Simulation summary

crystal  symmetry  system  theory  principal ¹³C hyperfine value (smallest in size) [MHz]  principal ¹³C hyperfine value (middle in size) [MHz]  principal ¹³C hyperfine value (largest in size) [MHz]  core-polarization part of the isotropic ¹³C hyperfine coupling [MHz]
C  Fd-3m, no. 227  Sc_C defect, charge 0, spin 1/2, about Cs symmetry, nucleus: C with 4 C at 1.46 to 1.56 Å, 1.46 Å from the atom with the most spin, mean of 2 alike  HSE06 hybrid DFT  -5.84  -8.12  -9.34  0.91
3C-SiC  F-43m  W on Si's site, 3C polytype, charge 0, spin 1, about Td symmetry, nucleus: C with 4 Si at 1.88 to 1.89 Å, 4.78 Å from the atom with the most spin, mean of 12 alike  HSE06 hybrid DFT  2.32  2.36  3.15  -0.06